First-principles data

Calculations on cation-codoped polar orthorhombic HfO2 containing Y (6.25% of cation sites) and P (6.25% of cation sites) (no applied stress, one quasirandom Hf28Y2P2O64 supercell, lowest-energy route found for polarity inversion of 32 f.u., path unconstrained) with r2SCAN (remark: not checked against measurements; the path passes a structure below both polar states) yield a transition-state energy for polarization switching, relative to the initial polar state of 19.8 meV per formula unit.
Calculations on the etch step PF3(g) → F (on 1 Al) + PF2 (on 2 Al and 1 O) (PF3 breaking its P-F bond) on clean (1-102) face of α-phase Al2O3 (1.22 nm² surface cell) with rev-vdW-DF2//r²SCAN+rVV10 (remark: not checked against measurements) yield a ΔE_rxn from isolated reactants to product of -1.95 eV.
With ωB97M-V//ωB97X-D3(BJ), we obtain for the protonolysis reaction MoCl2I3(g) + HI(g) → MoClI4(g) + HCl(g) (remark: this method missed its lab check on activation energies) a ΔH‡ (298 K, doublet path, vs. separated reactants) of 45.6 kJ/mol.
Calculations on Si2Cl6* → 2 SiCl3* on Si-terminated Mo3Si(110) with 3.0 N(CH3)2/nm² preadsorbed (surface cell area 1.35 nm²) with RPBE//rev-vdW-DF2 (remark: the layer rearranges into a higher form than its reference, and a lower one may exist; no saddle was found on the path) yield a barrier along the proposed path, relative to the gas-phase reactant of 3.51 eV.
Calculations on a free-standing (010) film of 6 cation layers cut from antipolar orthorhombic (Pbca) HfO2 (indexed on a 10.0 × 5.2 × 5.0 Å cell, with 2 HF taken up on each face per 50 Å² cell) with r²SCAN on r²SCAN+rVV10 geometries (remark: not checked against measurements; the bare film is only metastable) yield an energy of adsorption on the initially bare film, per HF (negative when energetically favoured) of -2.844 eV.
With harmonic transition-state theory on r²SCAN+rVV10//rev-vdW-DF2, we obtain for the reaction WO2Cl2* + Si* → WO2Cl* + SiCl* on Si-terminated tetragonal WSi2(112) precovered with 12.9 O per nm² (1.24 nm² cell) (remark: the same calculation in rev-vdW-DF2 missed its lab check on clean surfaces' barriers; the surface itself rearranges; an adsorbed state may be short-lived; it may split as it lands; the layer rearranges into a higher form than its reference, and a lower one may exist; the barrier may be far too high, as the path may not begin at the reactant's lowest pose; may include a further rebuilding of the surface; only an estimate, as no saddle converged) a log10 of the site-normalized forward rate constant in s⁻¹ at unit coverages, 200 °C of -21.3, a log10 of the site-normalized forward rate constant in s⁻¹ at unit coverages, 300 °C of -15.6 and a log10 of the site-normalized forward rate constant in s⁻¹ at unit coverages, 400 °C of -11.6.
Calculations on loss of one H atom from adsorbed AlH2Cl to the surface, forming AlHCl* and H*, on Al-terminated NiAl(100) with r²SCAN+rVV10//rev-vdW-DF2 (remark: the same calculation in rev-vdW-DF2 missed its lab check) yield a forward barrier E_a,fwd, referenced to the adsorbed reactant of 0.49 eV and a transition-state energy referenced to the vapor-phase reactant of -2.49 eV.
With DD-r²SCAN, we obtain for an interstitial boron atom (B(i)) in C (space group Fd-3m) (μ_tot(q = 0) = 1 μB, μ_tot(q = -1) = 0 μB) (remark: the same atoms are lower as another defect; may be a broken-symmetry spin state; it has rearranged away from the named sites; such values missed their lab check) a spectral width of the emission at T = 0 K (e⁻ capture, initial q = 0) of 0.34 eV and a 0 K emission peak width (FWHM) for capture of a VBM hole by the -1 charge state of 0.30 eV.
With transition-state theory on r²SCAN+rVV10, we obtain for a single aluminum adatom at an A-type step, with its square microfacet, on Zn(0001) (remark: this method missed its lab check on barriers; the search for paths was incomplete; the adatom is metastable, as it's lower once it enters or rearranges the surface; a saddle lies slightly off the traced path; the prefactor is assumed, and may be tenfold off; only a scale, as the barrier is under 3 kT) a Γ_ex per path for step descent at 25 °C of 3.5e+11 s⁻¹, a Γ_ex per path for step descent at 100 °C of 5.2e+11 s⁻¹, a Γ_ex per path for step descent at 250 °C of 8.2e+11 s⁻¹ and a Γ_ex per path for step descent at 400 °C of 1.1e+12 s⁻¹.
Calculations on the reaction Ru(C2H5)Cp(CO)2* → RuCp(CO)2* + C2H5* on Ru(10-11) with optB88-vdW//rev-vdW-DF2 (remark: the same calculation in rev-vdW-DF2 missed its lab check) yield a forward barrier E_a,fwd, referenced to the adsorbed reactant of 0.86 eV.
With r²SCAN+rVV10 with HSE06 band edges, we obtain for an iron-on-aluminum substitution (Fe(Al)) in ordered AlSb0.5As0.5 (space group P-4m2) (alloy with an ordered atomic arrangement) (remark: this method missed its lab check) a maximum stable charge state of 0.00 e and a lowest stable charge state q of -1 e.
Calculations on an O atom (bonded to 2 In and 2 Zn at 1.96 to 2.20 Å) in amorphous In-Ga-Zn-O (In:Ga:Zn = 2:1:2) (quenched structure 5, no defects) with r²SCAN with semicore states (remark: such values missed their lab check; a learned potential made the glass) yield a ¹⁷O quadrupole coupling C_Q (eQV_zz/h) of -2.32 MHz.